Calculated properties

Formula; Space group; System; Method; Remark; Result
SnSSe; P6₃mc; under biaxial strain of -0.75% in the (0001) plane; PBE+D3; without LO-TO splitting; highest-frequency Γ mode without LO–TO splitting 318 cm⁻¹
CsRbPb2I6; P4/mmm; -; GGA-PBE; -; CBM effective mass 0.16 mₑ